Q: What does MACE-MPA-0 (machine-learned potential) give for Sc2InGaSe6 (space group P-6m2)?
A: The bulk modulus B is 55 GPa.

Q: What does PET-OMat-S (machine-learned potential) give for In4AlSb5 (space group R3m)?
A: The bulk modulus B is 41 GPa.

Q: What does MACE-MPA-0 (machine-learned potential) give for NiMoSi (space group F4̄3m, cubic)?
A: The bulk modulus B is 196 GPa.

Task: estimate the SevenNet-0 (machine-learned potential) result for Co₂Mo (space group Fd3̄m, cubic).
Answer: bulk modulus B 266 GPa

Q: What does SevenNet-0 (machine-learned potential) give for Al₂YScO₆ (space group P3̄m1, trigonal)?
A: The bulk modulus B is 181 GPa.

Task: estimate the SevenNet-0 (machine-learned potential) result for Nb₄Ta₂HfN₇ (space group C2/m, monoclinic).
Answer: bulk modulus B 308 GPa

Q: What does revPBE give for InBN₂ (space group P4̄m2, tetragonal)?
A: The bulk modulus B is 192 GPa.

Q: What does EAM (force field) give for CuCo₂W (space group P3m1, trigonal)?
A: The bulk modulus B is 125 GPa.